Simulation summary

With HSE06, we obtain for interstitial sodium near the interface of SiO2 on Si3N4 (2.9 Å into the amorphous SiO2 from interface 2, bonded to 6 O at charge +1) (remark: one site in one model) a length of the Na atom's shortest bond, to O (charge state +1) of 2.371 Å.